DFT results

## clean Rh(111) surface, surface Rh atom (bonded to 9 Rh, and to S of the adsorbate; 0.1 Å above the adsorbate-free surface's top heavy atom; one of 2 alike) beside intact adsorbed SO2, adsorbed at an areal density of 1.01/nm²
r²SCAN on r²SCAN+rVV10 geometries results
Bader charge on Rh in the ground state: -0.01 e
Bader charge on core-ionised Rh, counting the hole's positive charge: -0.12 e